DFT results

Ni (nickel), substitutional Rh, 1 in 27 by DFT (PBEsol) -> DOS within ~0.4 eV of E_F 1.491 states/eV per atom, spin polarisation of the electronic states near the Fermi level -63.01 %, largest atomic spin magnetic moment 0.700 Bohr magnetons
rhombohedral As2HgK2Na2 [R-3m], (11-20) slab, 10.6 Å film by HSE03 -> calculated E_g^dir 1.041 eV
hexagonal Fe3GeTe2 (iron germanium telluride) [P63/mmc], neutral missing Fe atom (10-fold site), 36-atom cell, from the pure elements by r2SCAN+D3(BJ) (remark: doubtful: it includes the strain energy of another functional's geometry) -> formation energy 0.81 eV
tetragonal CaN4Si2Zn [I-4] by DFT (LDA) -> volume 10.9 Å^3/atom
tetragonal MoPd4 [I4/m], neutral missing Mo atom, 30-atom cell, Mo-rich by r2SCAN+D3(BJ) -> formation energy 2.19 eV
tetragonal Ga2YZn2 [P4/nmm], (100) slab, 4.1 Å film by r2SCAN+SOC -> work function Φ 4.02 eV
monoclinic Au2PdSb2Sn2 [C2/m], (110) slab, 11.9 Å film by HISS+SOC (remark: doubtful: it includes the strain energy of another functional's geometry) -> γ_surf 0.70 J/m^2
Bi2S2Se, Br substitutional on Se in a sheet, 1 in 7 by rMS-RPBEl -> work function Φ 4.56 eV
monoclinic La3NSeTe [P21/m], (110) slab, 11.4 Å film by DFT (LDA) (remark: doubtful: it includes the strain energy of another functional's geometry) -> γ_surf 0.82 J/m^2
tetragonal Pt5SbSn [P4/mmm], Pb substitutional on Sb, 1 in 4 by DFT (r2SCAN) -> DOS within ~0.4 eV of E_F 0.333 states/eV per atom
SrLaGaO4 [I4mm], (100) surface, 7.7 Å film by hybrid DFT (HSE06) -> electron affinity (EA) 1.45 eV
MnNi7 [Fm-3m], Fe substituting for Mn, 1 in 4 by DFT (PBEsol) -> DOS within ~0.4 eV of E_F 1.226 states/eV per atom, spin polarisation of the electronic states near the Fermi level -46.35 %, cell spin magnetic moment 30.57 Bohr magnetons, largest atomic spin magnetic moment 3.175 Bohr magnetons
hexagonal Pd5Sr4Zn3 [P-6m2], Mg substitutional on Zn (site 2 of 2), 1 in 9 by DFT (PBEsol) -> DOS within ~0.4 eV of E_F 0.377 states/eV per atom
trigonal IrRh2Zn3Zr3 [P31m], neutral N interstitial defect, 27-atom cell, from the pure elements by optB88-vdW (remark: doubtful: it includes the strain energy of another functional's geometry) -> formation energy -1.28 eV
trigonal BaBiHMg [P3m1], neutral Bi self-interstitial, 32-atom cell by hybrid DFT (HSE06) -> calculated width of the largest electronic gap close to E_F 0.976 eV, calculated E_gap (HOMO-LUMO) 0.000 eV
tetragonal CdF4Rb2 [I4/mmm] by PET-MAD-S 1.6 (machine-learned potential) -> volume 19.2 Å^3/atom